{"formula": "M-phase (P21/c) Hf0.5Zr0.5O2 (001) film with 6 layers of metal ions and vacuum on both sides", "case": "Hf and Zr on alternating planes, 2×1 lateral cell, bare faces, 2 Nd_Hf + 1 V_O in each 53 Å² cell, dopants in the first subsurface cation plane of the face that had the lower vacuum level prior to doping", "xc": "one-shot HSE06 on r2SCAN+rVV10 orbitals and geometries", "remark": "the same calculation in r2SCAN+rVV10 missed its lab check; the doped film is only metastable; includes a move of the O vacancy to the surface", "E_seg relative to the middle of the film (negative means favorable) [eV per Nd]": 0.073}